Computed values

formula, case, method, remark, segregation energy relative to the most stable site in bulk Cu (negative = favourable) [eV]
tin diffusion along the CSL heterointerface of Cu(111) and N-terminated TaN(0001) in the WC structure, "matched at 4:3 surface cells, rotated by 30°, TaN strained by -0.6% and -0.6%", PBEsol, the same calculation in r2SCAN missed its lab check; an idealized interface, 0.05